Within r2SCAN meta-GGA, AcGe (Cmcm) is found to have a ΔEf of -0.80 eV/atom.
tetragonal Ti3Ru3AlBi (I-4m2) was studied in r2SCAN meta-GGA, where its mass per unit volume equals 7.82 g/cc, its energy relative to competing phases equals 100 meV per atom, its cohesive energy equals 5.47 eV/atom and its N(EF) equals 0.27 per eV per atom.